Simulation summary

Task: estimate the r2SCAN, of the electrons alone, at long wavelengths result for Ti3TaFe2NiIrAs4 in Pmm2, orthorhombic.
Answer: RI 4.387 and birefringence 0.077